Within HSE06 on r²SCAN geometries, an In atom (bonded to 6 O at 2.07 to 2.28 Å) (the higher in coupling of 2 such) in In<sub>2</sub>O<sub>3</sub> in the amorphous phase (defect-free quenched configuration #2) (remark: such values missed their lab check, which had only other elements; a learned potential made the glass) is found to have a nuclear quadrupole interaction constant C_Q(¹¹⁵In) of 185 MHz.
Within LAK on r²SCAN geometries, an In atom (bonded to 6 O; to 5 O without the defect; 3.16 Å from the defect) at an O vacancy (charge +2; the missing O was bonded to 1 In and 2 Ga; nearest metals Ga at 2.0 Å, In at 2.4 Å, Ga at 2.6 Å, Zn at 2.6 Å and In at 3.2 Å) in non-crystalline In–Ga–Zn oxide with [In]:[Ga]:[Zn] = 1:2:1 (remark: such values missed their lab check, which had only other elements; a learned potential made the glass; includes a lasting rearrangement of the glass) is found to have a nuclear quadrupole interaction constant C_Q(¹¹⁵In) of -267 MHz.
Within HSE06 on r²SCAN geometries, an In atom (bonded to 5 O and 1 H; to 6 O without the defect; 2.03 Å from the defect) at an O vacancy holding two H (charge 0; as two H on metals; the missing O was bonded to 3 In; nearest metals In at 1.9 Å, In at 2.1 Å, In at 2.1 Å, In at 3.7 Å and In at 3.7 Å) in non-crystalline In-Ga oxide of metal composition In:Ga = 3:1 (remark: such values missed their lab check, which had only other elements; a learned potential made the glass) is found to have a nuclear quadrupole interaction constant C_Q(¹¹⁵In) of -143 MHz.
Within HSE06 on r²SCAN geometries, an In atom (bonded to 6 O; 3.43 Å from the defect) at interstitial H (charge -1; as H on metal; nearest metals Ga at 1.8 Å, In at 1.8 Å, Zn at 2.9 Å, In at 3.0 Å and In at 3.3 Å) in non-crystalline In–Ga–Zn oxide with [In]:[Ga]:[Zn] = 3:1:2 (remark: such values missed their lab check, which had only other elements; a learned potential made the glass; usually not the lowest form at this charge) is found to have a nuclear quadrupole interaction constant C_Q(¹¹⁵In) of -133 MHz.
An In atom (bonded to 6 O; to 5 O without the defect; 3.82 Å from the defect) at an O vacancy holding one H (charge -1; as H on metal; the missing O was bonded to 1 In, 1 Ga and 1 Zn; nearest metals Zn at 1.9 Å, In at 2.2 Å, Ga at 2.4 Å, Ga at 3.0 Å and Ga at 3.4 Å) in amorphous In-Ga-Zn oxide (In:Ga:Zn = 2:1:1) was studied in HSE06 on r²SCAN geometries (remark: such values missed their lab check, which had only other elements; a learned potential made the glass; metals trap two of the electrons, and in HSE06 such forms are almost never as stable as charge +1; includes a lasting rearrangement of the glass), where its nuclear quadrupole interaction constant C_Q(¹¹⁵In) equals 271 MHz.
Within LAK on r²SCAN geometries, an In atom (bonded to 5 O and 1 H; to 6 O without the defect; 1.91 Å from the defect) at an O vacancy holding one H (charge -1; as H on metal; the missing O was bonded to 2 In and 1 Zn; nearest metals In at 1.6 Å, In at 2.1 Å, In at 2.2 Å, Zn at 2.6 Å and Zn at 3.1 Å) in non-crystalline In–Ga–Zn oxide with [In]:[Ga]:[Zn] = 3:1:1 (remark: such values missed their lab check, which had only other elements; a learned potential made the glass; it may ionize in a larger cell; metals trap two of the electrons, and in HSE06 such forms are almost never as stable as charge +1) is found to have a nuclear quadrupole interaction constant C_Q(¹¹⁵In) of 285 MHz.
An In atom (bonded to 5 O; 3.95 Å from the defect) at interstitial H (charge -1; as H on metal; nearest metals In at 1.7 Å, In at 2.4 Å, In at 3.1 Å, Zn at 3.3 Å and Zn at 3.6 Å) in non-crystalline In–Ga–Zn oxide with [In]:[Ga]:[Zn] = 4:2:3 was studied in HSE06 on r²SCAN geometries (remark: such values missed their lab check, which had only other elements; a learned potential made the glass; usually not the lowest form at this charge), where its nuclear quadrupole interaction constant C_Q(¹¹⁵In) equals 189 MHz.
An In atom (bonded to 6 O; 3.41 Å from the defect) at an O vacancy holding one H (charge +1; as H on metal; the missing O was bonded to 1 In and 3 Ga; nearest metals Ga at 2.0 Å, Ga at 2.3 Å, Ga at 2.4 Å, In at 2.5 Å and Ga at 3.7 Å) in amorphous InGaZnO4 was studied in DFT (r2SCAN) (remark: such values missed their lab check, which had only other elements; a learned potential made the glass; the sign means little, as η is near 1), where its nuclear quadrupole interaction constant C_Q(¹¹⁵In) equals 175 MHz and its quadrupolar asymmetry parameter η<sub>Q</sub> equals 0.93.
Within DFT (r2SCAN), an In atom (bonded to 5 O and 1 H; to 5 O without the defect; 1.83 Å from the defect) at interstitial H (charge -1; as H on metal; nearest metals Zn at 1.8 Å, In at 1.8 Å, Ga at 2.5 Å, Ga at 3.1 Å and In at 3.2 Å) in non-crystalline In–Ga–Zn oxide with [In]:[Ga]:[Zn] = 2:2:1 (remark: such values missed their lab check, which had only other elements; a learned potential made the glass; usually not the lowest form at this charge) is found to have a nuclear quadrupole interaction constant C_Q(¹¹⁵In) of 235 MHz and a quadrupolar asymmetry parameter η<sub>Q</sub> of 0.12.
An In atom (bonded to 5 O at 2.06 to 2.27 Å) in non-crystalline In-Ga oxide of metal composition In:Ga = 2:1 (defect-free quenched configuration #1) was studied in r²SCAN with semicore states (remark: such values missed their lab check, which had only other elements; a learned potential made the glass), where its nuclear quadrupole interaction constant C_Q(¹¹⁵In) equals -295 MHz.
An In atom (bonded to 6 O; 2.98 Å from the defect) at an O vacancy holding two H (charge +2; as one H on metal and a hydroxyl; the missing O was bonded to 1 In and 3 Zn; nearest metals Zn at 2.0 Å, Zn at 2.0 Å, In at 2.1 Å, Zn at 2.4 Å and Zn at 3.6 Å) in non-crystalline In–Ga–Zn oxide with [In]:[Ga]:[Zn] = 1:1:2 was studied in DFT (r2SCAN) (remark: such values missed their lab check, which had only other elements; a learned potential made the glass; the sign means little, as η is near 1), where its nuclear quadrupole interaction constant C_Q(¹¹⁵In) equals -164 MHz and its quadrupolar asymmetry parameter η<sub>Q</sub> equals 0.98.
An In atom (bonded to 6 O; 3.76 Å from the defect) at interstitial H (charge -1; as H on metal; nearest metals Zn at 1.7 Å, In at 2.0 Å, In at 3.0 Å, Zn at 3.1 Å and In at 3.5 Å) in amorphous In-Ga-Zn oxide (In:Ga:Zn = 5:1:3) was studied in HSE06 on r²SCAN geometries (remark: such values missed their lab check, which had only other elements; a learned potential made the glass; usually not the lowest form at this charge), where its nuclear quadrupole interaction constant C_Q(¹¹⁵In) equals 227 MHz.